formula	space group	case	theory	energy of formation [eV]
barium aluminum tantalate	Fm3̄m, no. 225	neutral hydrogen interstitial defect, supercell size: 40 atoms, reference: pure elements	GGA-PBEsol	2.53